* body-centered tetragonal In, (001) facet, 13.7 Å film: DFT-PBE work function 3.9 eV; vs measured: In (tetragonal, I4/mmm): work function 4.12 eV
* VTiNb2Se8 (No. 12): DFT-PBE density of states within about 0.4 eV of the Fermi energy 0.579 states/eV per atom, degree of spin polarisation around EF 29.58 %, highest spin moment of any atom 1.401 μ_B
* Hf3CN2 (No. 71): DFT-PBEsol density of states within about 0.2 eV of the Fermi energy 0.257 states/eV per atom
* Bi2Pt (No. 139), (100) facet, 6.8 Å film: DFT-PBEsol E_surf 0.7 J/m2
* Ni6Pd3Fe2Mn (No. 6): optB88-vdW magnetic moment per atom 1.2 μB per atom
* TiCrN2 (No. 123): DFT-PBEsol magnetic moment per atom 0.6 μB per atom
* AlYO3 (No. 167), (11-20) facet, 10.6 Å film: HSE06@PBE computed Eg 5.6 eV
* TiSiC2 (P63mc), (11-20) surface, 4.8 Å film: DFT-PBE mean NN distance 1.876 Å, height difference between the highest and lowest nuclei in the film 3.315 Å, min. internuclear distance 1.796 Å
* InAu3O2 (R-3m), (0001) surface, 13.5 Å film: SevenNet-l3i5 (machine-learned potential) E_surf 0.1 J/m2
* B1 ZnO: PBE+D3 (remark: doubtful: it includes the strain energy of another functional's geometry) enthalpy of formation -1.3 eV per atom; vs measured: ZnO (P63mc): formation enthalpy -83.17 kcal/mol (powder, 298 K, inactive, BET 0.5 m2/g)
* NiPdCoFe3 (No. 8), (010) facet, 5.4 Å film: DFT (r2SCAN) work function 4.6 eV
* ordered Ba0.5Sr0.5Hf0.5Ti0.5O3 (No. 47): vdW-DF-cx electron band mass 0.61 m_0